DFT results

* amorphous In-Ga oxide (In:Ga = 2:1), In atom (with a share of the trapped electrons; neighbours O at 2.18, 2.20, 2.23 and 2.27 Å; nearest metal Ga at 2.64 Å; 2.55 Å from the defect) at interstitial H (charge -1; as a hydroxyl; nearest metals In at 2.6 Å, In at 2.8 Å, In at 2.8 Å, In at 2.8 Å and Ga at 2.8 Å): DFT (r2SCAN) (remark: a learned potential made the glass; metals trap two of the electrons, and in HSE06 such forms are almost never as stable as charge +1; includes a lasting rearrangement of the glass) gain of s electrons in the atom's sphere (relative to the same atom without the defect) 0.14